Task: estimate the r2SCAN meta-GGA result for a neutral W monovacancy (V_W) in orthorhombic WTiC2 (tungsten titanium carbide) (Pmm2, #25) (32-atom host supercell).
Answer: mean outward shift of the defect site's first shell of neighbours 0.168 Å and largest shift of a host atom 0.186 Å

Task: estimate the vdW-DF3-opt1 result for Ni2AgIn2 (P3m1).
Answer: density of states within about 0.2 eV of the Fermi level 0.565 states/eV per atom

Task: estimate the HSE06 hybrid DFT result for a neutral Sb-on-In antisite (Sb_In) in hexagonal Ni6In2BiSb (nickel indium bismuth antimonide) (P-6m2, #187) (30-atom host supercell).
Answer: density of states within about 0.4 eV of the Fermi level 0.387 states/eV per atom

Task: estimate the mBEEF result for Ba3Zr2PbO9 (P-3m1).
Answer: mean electron effective mass 0.61 electron masses